GGA-PBEsol predicts that MgZn3O4 (Pm-3m) has an energy of mixing ΔE_mix (reference states: ZnO and MgO, both in space group Fm-3m) of -5.747 meV atom⁻¹.
revPBE gives MgZnO2 (P4/mmm) (remark: doubtful: it includes the strain energy of another functional's geometry) an energy of mixing ΔE_mix (reference states: ZnO and MgO, both in space group Fm-3m) of -7.120 meV atom⁻¹.